We ran MS1 on tetragonal Ba2SrPbO5 [P-42m, #111] (remark: doubtful: the cell and its end members may not have kept one structure) and found that its energy of mixing ΔE_mix (reference states: Ba3PbO5 and Sr3PbO5, both in space group P-43m) is 1.572 meV atom⁻¹.